Q: What does PW91 give for PtAsF [P3m1] (at 2 GPa)?
A: The calculated E_gap is 0.32 eV.

Task: estimate the rev-vdW-DF2 result for AlNb₄Te₈ [F4̄3m, no. 216] (-1.5% isotropic strain within the (111) plane).
Answer: calculated E_gap 0.00 eV